First-principles data

1. SnMgS$_2$ [No. 123]: r2SCAN meta-GGA theoretical bandgap energy 0.0 eV
2. Sn$_2$CoAg$_5$ [No. 160]: AM05 (remark: doubtful: it includes the strain energy of another functional's geometry) enthalpy of formation 0.1 eV atom⁻¹
3. C$_{20}$H$_{10}$N$_2$ [No. 2], at 3 GPa: PET-OMAD-S+D3(BJ) (machine-learned potential) min. optical phonon freq. at Γ (imag. as negative) 57.75 cm-1
4. Ag$_2$W$_2$NbTa$_3$ [No. 25]: HSE06 hybrid DFT average DOS within approximately ±0.2 eV of the Fermi level 0.685 states/eV per atom
5. Ta$_4$BaO$_6$ [No. 123]: LAK (remark: doubtful: it includes the strain energy of another functional's geometry) enthalpy of formation -2.7 eV atom⁻¹
6. CdLiLaAs$_2$ [No. 156]: rSCAN (remark: doubtful: it includes the strain energy of another functional's geometry) enthalpy of formation -1.1 eV atom⁻¹
7. Ba2ZnSeO6 [R-3m]: mBJ electron band mass 0.49 m0
8. NaKRbSb [No. 164]: DFT (PBEsol) enthalpy of formation -0.4 eV atom⁻¹
9. SnMgTe$_2$ [No. 129]: r2SCAN meta-GGA reflectance R at λ = 589 nm 50.11 %, optical constant n at 193 nm 1.471, extinction coefficient κ (λ = 193 nm) 2.106
10. Pt2PdSi2 [P4/mbm]: PBEsol+DMFT theoretical bandgap energy 0.0 eV
11. MoTi$_2$Ge$_2$Si$_4$ [No. 21], +1.5% biaxial strain in the (100) plane, other dimensions held: PET-OMAD-S (machine-learned potential) ΔE vs. the undeformed cell 7.183 meV/atom, direction-averaged in-plane stress σ$_{ip}$ (positive for tension) 5.289 GPa
12. CdZn2HgSe4 [I-4]: HSE06 hybrid DFT cell volume per atom 26 Å^3/atom
13. CrAg$_2$Se$_2$F [No. 59], no spin: mBEEF average DOS within approximately ±0.4 eV of the Fermi level 0.759 states/eV per atom
14. Pd$_2$Co$_3$ [No. 123], on the lattice of Co3Ni2: r2SCAN+rVV10 average DOS within approximately ±0.2 eV of the Fermi level 0.678 states/eV per atom, degree of spin polarisation around E$_F$ -63.09 %, largest local spin magnetic moment μ$_{spin}$ 1.978 μB
15. CdPd$_2$La$_2$ [No. 127]: HSE06 hybrid DFT theoretical bandgap energy 0.0 eV
16. CuAl3P2Te2 [P-4m2]: HSE06 hybrid DFT theoretical minimum vertical band gap 1.399 eV, Voigt–Reuss–Hill shear modulus 34.98 GPa, VRH-averaged elastic modulus E 89.97 GPa, elastic constant C$_{11}$ 128.2 GPa, elastic constant C$_{12}$ 31.62 GPa, elastic constant C$_{13}$ 53.00 GPa